Calculated properties

SrCu2Sb2 [Cmme], Cd substituting for Sb (5-fold site), 1 in 12; DFT (r2SCAN); lattice constant a: 6.499 Å; lattice constant b: 6.536 Å; lattice constant c: 10.58 Å; mean distance from the doped site to its 5 nearest neighbours: 2.730 Å; change in volume per atom: 0.148 %
tetragonal sodium tetrahydroborate(001) slab [P4_2/nmc, no. 137], 8.7 Å thick; PBEsol+D3(BJ); surface energy: 0.32 J/m2